Computed values

Within r²SCAN+rVV10, a bilayer of GaSe-type Ga2SeTe (Se-Ga-Ga-Te from the bottom) with its upper layer shifted 5/6 of the cell's long diagonal from AbbA AccA stacking (sites lettered from the bottom, anions in capitals, AbbA BaaB is at 1/3) (remark: not checked against measurements) is found to have a total energy relative to AbbA BaaB stacking of 47.31 meV per unit cell, an interlayer separation measured between the facing planes of atoms of 3.825 angstrom and an electrostatic potential difference (vacuum above minus vacuum below) of 702.2 mV.